Within RPBE at r2SCAN's lattice, the (Si_La–Va_O) defect complex in hexagonal lanthanum sesquioxide (q = +3, at 4-, 6- and 4-fold coordinated O sites, C1 symmetry) is found to have a ⟨d(Si–O)⟩ over 4 O neighbors of the defect Si of 1.679 Å.
An O atom (bonded to 2 Ga and 1 Zn at 1.82 to 1.88 Å) in amorphous Ga-Zn mixed oxide with a molar Ga-to-Zn ratio of 2:1 (no defects, quench #8) was studied in HSE06 on r2SCAN geometries (remark: such values missed their lab check; a learned potential made the glass), where its nuclear quadrupole coupling constant C_Q of ¹⁷O equals 5.88 MHz.
A surface N atom (bonded to 2 H, and to O of the adsorbate; donating an H bond to N; 0.6 Å above the adsorbate-free surface's top heavy atom) beside reacted O3 (split into H2NO (with NH2 from the slab, with no bond to the surface) and O2 (on Si)) on β-Si3N4(10-10) with 4.5 NH2 and 4.5 NH per nm² (coverage 0.76 per nm²) was studied in r2SCAN ΔSCF on r2SCAN+rVV10 geometries (remark: its lab check passed, but had no case like this; other products may be lower), where its initial-state contribution to the N 1s core-level shift relative to the substrate peak equals 3.41 eV.
the gas-phase dissociative electron attachment e⁻ + YCp2(SiH3) → YCp(SiH3)⁻ + Cp was studied in B2GP-PLYP-D3(BJ)//ωB97X-D3(BJ) (remark: not checked against measurements), where its thermochemical reaction threshold ΔE(0 K) equals 3.97 eV.
Within r²SCAN, an O atom (bonded to 1 In and 3 Zn; 3.14 Å from the defect) at an O vacancy holding two H (charge 0; as two H on metals; the missing O was bonded to 2 In and 2 Zn; nearest metals Zn at 2.1 Å, Zn at 2.1 Å, In at 2.2 Å, In at 2.8 Å and Zn at 3.2 Å) in amorphous In-Zn mixed oxide with a molar In-to-Zn ratio of 1:5 (remark: not checked against measurements; a learned potential made the glass; with the core hole its sign may differ) is found to have an initial-state contribution to the O 1s binding energy shift from the average over O atoms in the defect-free film of -0.20 eV and an initial-state contribution to the O 1s binding energy shift, referenced to the same atom with no defect present of -0.17 eV.
Within r2SCAN+rVV10, the band of the rock of CH3 bonded to Si (mixed with the antisymmetric Si-C stretch of CH3 bonded to Si; the lower in wavenumber of 2 such; 2 modes per cell) at the reacting site after the step O-H* + SiMe3(NMe2) → O-SiMe3* + HNMe2 on hydroxylated (-111)-oriented monoclinic ZrO2 surface with 4.5 × 10¹⁴ bridging OH/cm² (slab model with a cell area of 1.3 nm²) (remark: the product may have lower forms) is found to have an assigned motion's contribution to the vibrational band of 61 %.
The (Li_Ga–P_N) defect complex in wurtzite gallium mononitride in P6_3mc (charge -1, spin 1/2, about C3v symmetry, nucleus: Ga with 4 N at 1.94 to 1.95 Å, 4.72 Å from the atom with the most spin, mean of 6 alike) was studied in r2SCAN on HSE06 geometries (remark: the isotropic part lacks core polarization; in a test radical the isotropic part was over 25% off the all-electron value), where its ⁶⁹Ga isotropic hyperfine coupling equals -5.21 MHz and its b(⁶⁹Ga) (axial hf term, A∥ = a + 2b) equals 0.68 MHz.
The band of the Ge-H stretch of GeH bonded to three Ge (one mode per cell) at the reacting site after the step SiH2Cl2(g) → SiHCl2* + H* (at the two atoms of one dimer (bare Ge and bare Ge)) on clean Ge(001)-(2×1) surface (slab model with a cell area of 2.6 nm²) was studied in r2SCAN+rVV10 (remark: not checked against measurements; the product may have lower forms), where its IIR per cell (E ⊥ surface) equals 18 km/mol.
polar orthorhombic (Pca2_1) ZrO2, Mg on 3.12% of cation sites, compensating O vacancies on 1.56% of O sites, uncompensated O vacancies on 1.56% of O sites (stress-free, one Zr31MgO62 SQS, homogeneous ferroelectric reversal, oxygen shifting across the cation planes via the Pbcm phase) was studied in r2SCAN+rVV10, where its average anion displacement relative to the cations equals 0.716 Å and its effective anion charge averaged over the switching path equals -1.99 e.
An N atom (bonded to 1 Al at 1.87 Å and 3 Ga at 1.93 to 1.99 Å; 3.3 Å from the defect's centre; 1.1 Å into the Al0.25Ga0.75N from the interface at the Ga face (0001) of GaN) at an N vacancy (charge -1; 1.6 Å into the GaN from the interface at the Ga face (0001) of GaN) in a stack of Al0.25Ga0.75N coherently grown on (0001)-oriented GaN was studied in HSE06 ΔSCF (remark: atoms' shifts narrowly missed their lab check; one small model of the interface; the alloy is an ordered stand-in), where its N 1s core-level shift relative to the same atom in the defect-free structure equals -0.75 eV.
Ge–Si oxidation by H2SO5(aq) in SiGe modeled as the GeH2(OH)-SiH3 cluster (microsolvated by 3 additional waters, 1 M etchant with its components preassociated, oxidation via a stepwise route) was studied in LC-ωPBE-D3(BJ)/SMD//B3LYP-D4 (remark: this method missed its lab check; the change with temperature is unreliable; ωB97M-V's barriers for Ge and SiGe are far above those from measured etch rates), where its log₁₀(k_TST/s⁻¹) per bond (80 °C, [preassociated etchant] = 1 M) equals -3.4 and its log₁₀(k_TST/s⁻¹) per bond (130 °C, [preassociated etchant] = 1 M) equals -2.6.
An ordered monolayer of the silanetriol C8H20O3Si (O-H* + R-Si(OH)3 → O-Si(OH)2R* + H2O, R = octyl) on Si(111), with one OH on each top Si atom (3.13 molecules per nm², 2 per cell) was studied in optB88-vdW on rev-vdW-DF2 geometries (remark: not checked against measurements; the silanes aren't cross-linked), where its grafting energy per molecule from the vapour onto the ungrafted surface (favourable when negative) equals -1.97 eV.
Within r²SCAN, the Ru_Ir–O_Ir pair (with O off-center) in iridium (Ir) in Fm-3m (108-atom host supercell) (remark: this method missed its lab check on indium's pairs in Cu and Ag; may include binding to the vacancy beside O) is found to have a binding energy of the lowest-energy configuration found (positive = attractive) of 0.235 eV.
Within r²SCAN, a vanadium atom occupying an In lattice site in wurtzite indium mononitride (defect charge of +2) is found to have a nearest-neighbor V–N distance of 1.85 Å, a V–N stretching force constant for the nearest N atom of 11.8 eV/Å², a V–N distance (2nd to 4th nearest N atoms) of 1.86 Å and a radial force constant kr between V and each of the 2nd to 4th closest neighbouring N atoms of 11.1 eV/Å².
Within ωB97M-V//ωB97X-D3(BJ), the gas-phase reaction Ru(C2H5)Cp(CO)2 + Si(NH2)4 → Ru(C2H5)(NH2)(CO)2 + Si(NH2)3(cyclo[CHCHCHCHCH]) (second reactant: a molecular model of an amino group; surface modeled: silicon nitride) (remark: not checked against measurements; another of the model's groups binds in the highest saddle, which may lie too low) is found to have an enthalpy of the singlet transition state for step 2 of 2 relative to the separated reactants at 298 K of 146.5 kJ mol⁻¹.
The etch step *Ni + *Cl → NiCl(g) (the Ni is an adatom, and takes Cl from the terrace) on Ni(111) with a terrace Cl coverage of 1.2 nm⁻² (in-plane supercell area: 0.83 nm2) was studied in transition-state theory on r2SCAN+rVV10 (remark: not checked against measurements; a higher saddle may lie on the way; the products lie above the transition state), where its log10 k for crossing the barrier at 25 °C (k in s⁻¹) equals 9.7, its log10 k for crossing the barrier at 250 °C (k in s⁻¹) equals 10.9 and its log10 k for crossing the barrier at 600 °C (k in s⁻¹) equals 11.6.
Within RPBE//r2SCAN+rVV10, the reaction Sn(NH3)* + NH3(g) → Sn(NH3)2* at a top Sn atom (originally bonded to 5 O and 1 F) on fluorinated (110) surface of rutile SnO2 bearing 9.3 F atoms per nm² (in-plane supercell area: 1.29 nm2) (remark: not checked against measurements; a state may be metastable; sensitive to the slab's thickness) is found to have an energy change on ligand uptake of 0.99 eV.
The (C_O–Si_Al) defect complex in alpha-aluminum(III) oxide (charge +2, spin 1/2, about C1 symmetry, nucleus: Si with 5 O at 1.78 to 1.92 Å and 1 C at 1.87 Å, part of the defect, 1.87 Å from the atom with the most spin) was studied in PBEsol on HSE06 geometries (remark: the isotropic part lacks core polarization), where its isotropic hyperfine interaction with the ²⁹Si nucleus equals 36.4 MHz and its ²⁹Si anisotropic HFCC A_aniso (A∥ = A_iso + 2A_aniso) equals 0.47 MHz.
The (Mg_Al–Mg_Al) defect complex in wurtzite aluminium nitride in P6_3mc (charge 0, spin 1, about Cs symmetry, nucleus: Mg with 4 N at 1.99 to 2.19 Å, part of the defect, 2.19 Å from the atom with the most spin) was studied in HSE06 (remark: the isotropic part lacks core polarization), where its ²⁵Mg A-tensor eigenvalue closest to zero equals 1.88 MHz, its intermediate-magnitude principal value of the ²⁵Mg hyperfine tensor equals 4.73 MHz and its ²⁵Mg HFC principal component Aii (largest in magnitude) equals 4.77 MHz.
Within r²SCAN, CoAl in Pm-3m (in shear on (123) along [-1-11], other stresses relaxed) is found to have a relative change in shear-plane spacing at 1.4% shear strain of 0.1 %, a relative change in shear-plane spacing at 3.5% shear strain of 0.4 %, a relative change in shear-plane spacing at 7% shear strain of 1.0 %, a relative change in shear-plane spacing at 10.5% shear strain of 1.7 %, a relative change in shear-plane spacing at 14% shear strain of 2.5 % and a relative change in shear-plane spacing at 17.5% shear strain of 3.2 %.
the gas-phase reaction Ru(C2H5)Cp(CO) + Si(NH2)(OSiH3)3 → RuH(NHSi(OSiH3)3)(C2H5)Cp(CO) (second reactant: a molecular model of an amino group on oxide; surface modeled: silicon oxynitride) was studied in ωB97M-V//ωB97X-D3(BJ) (remark: not checked against measurements), where its Δ‡H at 298 K (singlet PES, referenced to separated reactants) equals 64.1 kJ mol⁻¹.
Zn at the Σ5 (310)[001] symmetric tilt grain boundary in bcc W (solute coverage 1.26 atoms/nm²) was studied in PBEsol (remark: the same calculation in r2SCAN missed its lab check), where its ΔE_seg of the lowest-energy segregation site vs. the most stable bulk W site (negative = favourable) equals -0.55 eV.
Within ωB97M-V/SMD//B3LYP-D4, the third transition state in the aqueous cleavage of the Ge-Si bond of Ge(SiH3)(OH)2-SiH3 (a cluster model of SiGe) by OH⁻ (1 further explicit water, etchant at 1 mol/L, associative path; at this point: H transfer) is found to have an IAO-derived charge of the germanium center of 1.30 e and an IAO charge on the leaving Si of -0.01 e.
Within r2SCAN+rVV10, a free-standing (001) slab of monoclinic (P21/c) HfO2 with 6 cation layers (2×1 in-plane supercell, bare slab, 1 Ta replacing Hf plus 1 N replacing O in a 53 Å² cell, dopants in the topmost cation layer) (remark: not checked against measurements) is found to have an E_sol relative to monoclinic TaON (taken up) and monoclinic HfO2 (given off) of -0.103 eV per Ta and a change in E_vac(dopant side) − E_vac(far side) due to doping of -0.41 eV.